gas-phase oxidative addition of H2 to Ru(CO)3 to form RuH2(CO)3 by ωB97M-V//ωB97X-D3(BJ) (remark: this method missed its lab check on transition metals' reaction enthalpies) => ΔH_r(T = 298 K) -135.7 kJ/mol, reaction Gibbs energy Δ_rG at 100 °C and 1 bar -90.3 kJ/mol, reaction Gibbs energy Δ_rG at 200 °C and 1 bar -77.8 kJ/mol, reaction Gibbs energy Δ_rG at 300 °C and 1 bar -65.1 kJ/mol, reaction Gibbs energy Δ_rG at 400 °C and 1 bar -52.4 kJ/mol